With DFT-r2SCAN, we obtain for an O vacancy in a stack of monoclinic HfO2(010) between TiN(001) electrodes with 3.7 more O per nm² (9.6 Å from the electrode's outer plane at interface 2, in the monoclinic HfO2, at a site bonded to 4 Hf, 9.4×10¹³ per cm²) (remark: one site in one model; another charge is nearly as low) a charge state at the electrode's Fermi level of 1 e, a number of Bader electrons that the electrode gains from the defect of 0.57 and a shortest distance across the vacancy, Hf-Hf of 3.54 Å.